Compound; Space group; Functional; Result; lab value
Fr2NiH4; P42/mnm; r²SCAN shifted to the HSE06 gap; "refractive index at 589 nm (across c) 1.81; refractive index at 589 nm (along c) 1.79"; -
K2Fe(SO4)2·2H2O; P-1, triclinic; r²SCAN+U shifted to the HSE06 gap; "refractive index at 589 nm (at 7° from b) 1.58; refractive index at 589 nm (nearly perpendicular to the ab plane) 1.60; refractive index at 589 nm (nearly perpendicular to the bc plane) 1.60"; -
Ac1 Cu1 K1 O3; C2/m, monoclinic; r²SCAN shifted to the HSE06 gap; "refractive index at 589 nm (at 5° from c) 1.85; refractive index at 589 nm (nearly perpendicular to the bc plane) 2.02; refractive index at 589 nm (along b) 2.84"; -
Cd2VO3(PO4); Cm; r²SCAN shifted to the HSE06 gap; "refractive index at 589 nm (at 19° from a) 1.91; refractive index at 589 nm (along b) 1.96; refractive index at 589 nm (at 32° from c) 1.97"; -
K5 Np1 O6; C2/m, monoclinic; r²SCAN shifted to the HSE06 gap; "refractive index at 589 nm (at 11° from a) 1.83; refractive index at 589 nm (along b) 1.83; refractive index at 589 nm (at 32° from c) 1.85"; -
CuZn3W4O16; P2; r²SCAN shifted to the HSE06 gap; "refractive index at 589 nm (along b) 2.10; refractive index at 589 nm (at 5° from c) 2.21; refractive index at 589 nm (nearly perpendicular to the bc plane) 2.25"; -
Br1 Cl4 Pb2 Tl1; C2/m, monoclinic; r²SCAN+rVV10 shifted to the HSE06 gap; "refractive index at 589 nm (at 15° from c) 2.22; refractive index at 589 nm (along b) 2.32; refractive index at 589 nm (at 35° from a) 2.33"; -
Ca1 Cl6 Nd1 Tl1; P-31c, trigonal; r²SCAN+rVV10 shifted to the HSE06 gap; "refractive index at 589 nm (across c) 1.80; refractive index at 589 nm (along c) 1.78"; -
SrAg2FeF8; P2/m; r²SCAN+U shifted to the HSE06 gap; "refractive index at 589 nm (along b) 1.00; refractive index at 589 nm (at 15° from a) 1.62; refractive index at 589 nm (at 21° from c) 1.78"; -
Ba1 O4 Si1 Zn1; Cm, monoclinic; r²SCAN shifted to the HSE06 gap; "refractive index at 589 nm (at 12° from c) 1.69; refractive index at 589 nm (along b) 1.70; refractive index at 589 nm (at 46° from a) 1.71"; -
BeCr2PaO6; P1; r²SCAN+U shifted to the HSE06 gap; "refractive index at 589 nm (at 10° from c) 2.22; refractive index at 589 nm (at 47° from b) 2.27; refractive index at 589 nm (at 20° from a) 2.36"; -
C5H4Br2S4; P2_1/c, monoclinic; r²SCAN+rVV10 shifted to the HSE06 gap; "refractive index at 589 nm (at 34° from a) 1.91; refractive index at 589 nm (along b) 2.17; refractive index at 589 nm (at 41° from c) 2.43"; -
Bi1 F8 Na1 Zn2; Cmmm, orthorhombic; r²SCAN shifted to the HSE06 gap + SOC; "refractive index at 589 nm (along a) 1.62; refractive index at 589 nm (along b) 1.61; refractive index at 589 nm (along c) 1.64"; -
Cu1 K2 N6 O12 Pb1; Fmmm, orthorhombic; r²SCAN shifted to the HSE06 gap; "refractive index at 589 nm (along a) 1.98; refractive index at 589 nm (along b) 2.00; refractive index at 589 nm (along c) 1.77"; Cu1 K2 N6 O12 Pb1 (Fm-3): refractive index 1.8 (at 589 nm)
H1 I1 Li1; C2/m, monoclinic; r²SCAN+rVV10 shifted to the HSE06 gap; "refractive index at 589 nm (at 24° from c) 1.72; refractive index at 589 nm (along b) 1.74; refractive index at 589 nm (at 25° from a) 1.76"; -
Ag1 Nb1 O8 P2; C2/m, monoclinic; r²SCAN shifted to the HSE06 gap; "refractive index at 589 nm (along b) 1.83; refractive index at 589 nm (at 42° from a) 1.85; refractive index at 589 nm (at 33° from c) 1.88"; -
K2AsHF6; P1; r²SCAN shifted to the HSE06 gap; "refractive index at 589 nm (at 48° from a) 1.40; refractive index at 589 nm (at 47° from a) 1.44; refractive index at 589 nm (at 20° from c) 1.47"; -
Lu2Cu2O5; Pna21; r²SCAN shifted to the HSE06 gap; "refractive index at 589 nm (along a) 2.11; refractive index at 589 nm (along b) 2.00; refractive index at 589 nm (along c) 2.09"; -
At4 Ge1 Li2; C2/m, monoclinic; r²SCAN+rVV10 shifted to the HSE06 gap; "refractive index at 589 nm (nearly perpendicular to the ab plane) 3.02; refractive index at 589 nm (along b) 3.18; refractive index at 589 nm (at 7° from a) 3.25"; -
Bi1 Cl5 Hg4 Se2; P2_1/c, monoclinic; r²SCAN shifted to the HSE06 gap + SOC; "refractive index at 589 nm (along b) 2.45; refractive index at 589 nm (at 7° from c) 2.56; refractive index at 589 nm (nearly perpendicular to the bc plane) 2.70"; -
ordered Cs1.5K0.5TeO3; P-3m1, trigonal; r²SCAN+rVV10 shifted to the HSE06 gap; "refractive index at 589 nm (across c) 1.81; refractive index at 589 nm (along c) 1.73"; -
C17H10N2O4; P-1, triclinic; r²SCAN+rVV10 shifted to the HSE06 gap; "refractive index at 589 nm (at 17° from b) 1.75; refractive index at 589 nm (at 17° from a) 1.79; refractive index at 589 nm (at 27° from c) 2.05"; -
Li1 P1; P2_1/c, monoclinic; r²SCAN shifted to the HSE06 gap; "refractive index at 589 nm (at 41° from a) 3.38; refractive index at 589 nm (at 13° from c) 3.59; refractive index at 589 nm (along b) 3.85"; -
Au1 K1 O8 S2; C2/c, monoclinic; r²SCAN shifted to the HSE06 gap; "refractive index at 589 nm (along b) 1.64; refractive index at 589 nm (nearly perpendicular to the ab plane) 1.95; refractive index at 589 nm (at 10° from a) 2.06"; -